| Compound | Space group | System | Theory | Remark | Result |
|---|---|---|---|---|---|
| cubic ZrNi4Sb | F-43m | (001) plane strained biaxially by +2.4% | r²SCAN | - | magnetization M 0.18 μB per atom |
| tetragonal SrBaBi | I4/mmm | - | LAK | doubtful: it includes the strain energy of another functional's geometry | E_f -0.76 eV/atom |
| orthorhombic VSi2C3 | Cmc2_1 | using the MoSi2C3 cell parameters | GGA-PBEsol | - | DOS within ~0.4 eV of E_F 0.422 states/eV per atom; spin polarisation in the vicinity of the Fermi level 43.53 %; maximum atom-resolved spin moment 0.822 μ_B |
| cubic SnNi3S4 | P-43m | - | GGA-PBEsol | - | frequency of the lowest Γ-point optical mode (negative values denote imaginary frequencies) 83.06 1/cm |
| rhombohedral LuSF | R-3m | strained +1.12% in shear between [0001] and [11-20] | r²SCAN | doubtful | average electron effective mass 0.55 m_e |
| hexagonal Li3Sb | - | (0001) plane strained biaxially by +2.4% | rSCAN | - | strain energy 5.562 meV per atom; half-trace of the in-plane stress tensor (compression negative) 1.906 GPa |
| monoclinic SnPtS3Se | Pm | - | r2SCAN+rVV10 | - | E_f -0.54 eV/atom |
| tetragonal TaTi3P2 | I4mm | - | HSE | - | volume 14.6 Å³ per atom |
| rhombohedral Sb6TeO12 | R-3 | - | SevenNet-l3i5 (machine-learned potential) | without LO-TO splitting | highest phonon wavenumber at q = 0 (without LO–TO splitting) 707 1/cm |
| InAlWO6 | P-31c | +1.2% biaxial strain in the (11-20) plane | r²SCAN | - | strain energy 2.769 meV per atom; half-trace of the in-plane stress tensor (compression negative) 3.623 GPa |
| CoPd3 | P4/nmm | - | GGA-PBEsol | - | volume 13.6 Å³ per atom |
| C12H10CuN12 | P-1 | +0.75% biaxial strain in the (001) plane | rVV10 | - | maximum atom-resolved spin moment 0.617 μ_B; strain energy 0.107 meV per atom; half-trace of the in-plane stress tensor (compression negative) 0.160 GPa |
| PrScSb | I4/mmm | - | PET-OMat-S (machine-learned potential) | - | E_f -0.86 eV/atom |
| tetragonal Li5HCl4 | I4/mmm | ε_[110] = +1%, uniaxial | GGA-PBEsol | - | volume 15.2 Å³ per atom |
| tetragonal Fe5CoPd2Ni2 | P4/mmm | (001) plane strained biaxially by +2% | PET-OMat-S (machine-learned potential) | - | volume 12.5 Å³ per atom |
| trigonal Ir2Pt7 | P-31m | - | GGA-PBEsol | - | C33 466.4 GPa; C44 99.56 GPa; ν_H 0.355; polycrystalline longitudinal sound velocity 4.497 km s⁻¹; S-wave velocity of the polycrystalline material 2.132 km s⁻¹; θ_D^el 290.8 K |
| cubic ZrRh2Sn | Fm-3m | using the ZrCo2Sn cell parameters | GGA-PBEsol | - | ⟨d_NN⟩ 2.686 Å; ⟨d⟩ from the Rh site to its 8 NNs 2.686 Å |
| tetragonal Fr2NaLiSe2 | P-4m2 | ε_[100] = +3%, uniaxial | r²SCAN | - | volume 33.2 Å³ per atom |
| r-TiAl2 | - | (001) plane strained biaxially by -0.75% | r²SCAN | - | ε_zz (z normal to the (001) plane) 0.421 % |
| NaIn3As2Se2 | P-4m2 | - | SG4 | - | Voigt–Reuss–Hill shear modulus 11.66 GPa; E_VRH 31.84 GPa; C11 72.79 GPa; C12 16.41 GPa; C13 30.07 GPa |
| trigonal Ti6O | P-31m | - | LDA | doubtful: it includes the strain energy of another functional's geometry | E_f -0.97 eV/atom |
| orthorhombic PbNiPt2O6 | Cmmm | - | MACE-MPA-0 (machine-learned potential) | - | frequency of the lowest Γ-point optical mode (negative values denote imaginary frequencies) 79.49 1/cm |
| trigonal Ti3STe5 | P3m1 | - | LDA | - | DOS within ~0.2 eV of E_F 0.489 states/eV per atom |
| tetragonal RuAg2O5 | I4mm | - | r2SCAN+D3(BJ) | - | volume 14.6 Å³ per atom |